Computed values

crystal	space group	case	method	remark	result	observed
FeRh (iron rhodium)	Pmma	-	DFT (PBEsol)	not the ground state	magnetization M 0.91 μB per atom	FeRh (CsCl-type, Pm-3m): saturation moment per atom = 1.85 μB (polycrystal, 52.0 at.% Rh; high-temperature ferromagnetic phase, extrapolated to 0 K, magnetization)
ZrTiAg2Si4	P4mm	-	DFT-LDA	-	calculated bandgap 0.00 eV	-
GaCuCl4	I-4	biaxially strained by +1% in the (001) plane	DFT (PBEsol)	-	minimum optical phonon frequency ω_min at the Γ point (imaginary modes negative) 51.61 1/cm; average high-frequency dielectric constant 3.358; n∞ (orientational average) 1.832; refractive index difference ne − no 0.076	-
CaZnSSe	Pmm2	-	DFT (r2SCAN)	-	electron effective mass m* 0.24 mₑ	-
Al3CuNiIr	P4mm	-	vdW-DF2	-	c33 175.3 GPa; c44 86.03 GPa; Poisson's ratio (Voigt–Reuss–Hill average) 0.311; longitudinal wave speed cL in a polycrystal 5.225 km/s; S-wave velocity of the polycrystalline material 2.737 km/s; Debye characteristic temperature from elastic data 380.3 K	-
Nb2V3Al	R-3m	-	HSE12s	-	DOS near EF (about ±0.2 eV) 0.807 states/eV per atom; Voigt–Reuss–Hill shear modulus 71.81 GPa; Young's modulus E in the Hill approximation 191.6 GPa; c11 273.1 GPa; c12 172.7 GPa; c13 124.7 GPa	-
Pd5ScP	P4/mmm	-	hybrid DFT (HSE06)	-	calculated bandgap 0.00 eV	-
Ru3Ir2Ag	P3m1	-	DFT (PBEsol)	-	minimum optical phonon frequency ω_min at the Γ point (imaginary modes negative) 57.75 1/cm; 300 K lattice-scattering resistivity in the basal plane 10.95 micro-ohm cm; ρc (phonon-limited, 300 K) 27.48 micro-ohm cm; EPC constant λ 0.563; electronic MFP λe (T = 300 K) 4.842 nm	-
Hg2Mg2S3Te	Cmmm	-	AM05	-	average volume per atom 21.6 Å^3/atom	-
Co2ZrP2	P-3m1	1.5 GPa	mBEEF	-	DOS near EF (about ±0.2 eV) 0.792 states/eV per atom	-
BiInLu2O6	R3	-	DFT (PBEsol)	-	average volume per atom 14.0 Å^3/atom	-
Sn6SiO8	F-43m	-	r²SCAN+rVV10	-	length of lattice vector a 10.28 Å; D_calc 5.305 g/cm3; mean NN distance 1.936 Å; mean nearest-neighbor distance dNN(O) 1.864 Å	-
ZnNa2O2	R-3m	-	DFT (r2SCAN)	-	D_calc 3.208 g/cm3; mean NN distance 2.171 Å; length of lattice vector a 3.310 Å; mean distance d_avg of the 6 nearest atoms from the Zn site 2.220 Å	-
Nb2Ti2ZrHfN6	Amm2	-	DFT (PBEsol)	doubtful: it relaxed to a cell whose proportions differ from the given one's by over 8%	calculated bandgap 0.00 eV	-
Ni3Rh2	Immm	(100) plane strained biaxially by -1.5%, remaining dimensions unchanged	DFT-LDA	-	magnetization M 0.00 μB per atom	-
Cu3Pt2Sr	P6/mmm	-	BEEF-vdW	-	c33 199.2 GPa; c44 46.81 GPa; Poisson's ratio (Voigt–Reuss–Hill average) 0.309; longitudinal wave speed cL in a polycrystal 3.884 km/s; S-wave velocity of the polycrystalline material 2.041 km/s; Debye characteristic temperature from elastic data 259.9 K	-
IrKSe2	P-3m1	-	DFT (PBEsol)	-	enthalpy of formation -0.64 eV atom⁻¹	-
Ag2BeGeO4	I-4	-	hybrid DFT (HSE06)	-	enthalpy of formation -1.37 eV atom⁻¹	-
MgZr2O5	Cmcm	-	r²SCAN+D3(BJ)-ATM	doubtful	hole conductivity effective mass (directional harmonic mean) 1.205 mₑ	-
Y2ScCu3O6	C2/m	-	MACE-MPA-0 (machine-learned potential)	-	Voigt–Reuss–Hill shear modulus 38.91 GPa; Young's modulus E in the Hill approximation 105.2 GPa; maximum phonon frequency at Γ (simulation cell) 627.5 1/cm; alloy formation enthalpy from the R-3m parent compounds ScCuO2 and YCuO2 16.47 meV atom⁻¹; Poisson's ratio (Voigt–Reuss–Hill average) 0.351; longitudinal wave speed cL in a polycrystal 6.000 km/s	-
CuPdScGe2	I-4m2	(001) plane strained biaxially by -3.6%, remaining dimensions unchanged	DFT (PBEsol)	-	minimum optical phonon frequency ω_min at the Γ point (imaginary modes negative) 113.4 1/cm	-
Pd7Mn	Fm-3m	cell parameters taken from MnFe7	DFT (PBEsol)	doubtful: two programs disagree under PBEsol	DOS near EF (about ±0.2 eV) 1.083 states/eV per atom; degree of spin polarisation around EF 10.06 %; largest atomic spin magnetic moment 2.881 Bohr magnetons	-
ReMo2S5Te	Cm	-	HSE06+D3(BJ)	-	DOS near EF (about ±0.4 eV) 0.237 states/eV per atom	-
HfPbSe3	P-1	-	DFT (r2SCAN)	-	enthalpy of formation -1.07 eV atom⁻¹	-